* C6H6N6S (P2_1/c): r2SCAN+rVV10 nearest-neighbour C–H distance 1.08 Å, d_NN(N–N) 1.31 Å, nearest-neighbour C–N distance 1.35 Å, nearest-neighbour C–S distance 1.73 Å
* FeNi3 (Pmmn): DFT-r2SCAN d_NN(Ni–Ni) 2.46 Å, nearest-neighbour Fe–Ni distance 2.48 Å
* LuAgSe2 (P-3m1): DFT-r2SCAN nearest-neighbour Lu–Se distance 2.81 Å, nearest-neighbour Ag–Se distance 2.90 Å
* K4SnSiS6 (P1): r2SCAN+rVV10 nearest-neighbour Si–S distance 2.08 Å, nearest-neighbour Sn–S distance 2.33 Å, nearest-neighbour K–S distance 3.08 Å
* Pd3PtAl3Ge (R3): DFT-r2SCAN nearest-neighbour Pd–Ge distance 2.57 Å, nearest-neighbour Pt–Ge distance 2.57 Å, nearest-neighbour Pd–Al distance 2.59 Å
* Tl2AgScF6 (I4/m): DFT-r2SCAN nearest-neighbour Sc–F distance 2.02 Å, nearest-neighbour Ag–F distance 2.42 Å, nearest-neighbour Tl–F distance 2.84 Å
* C16H20Co3N14O12 (P-1): r2SCAN+rVV10 nearest-neighbour Co–O distance 2.02 Å, nearest-neighbour Co–N distance 2.03 Å
* CaRh4P3 (P4/mmm): DFT-r2SCAN nearest-neighbour Rh–P distance 2.34 Å, nearest-neighbour Ca–P distance 3.04 Å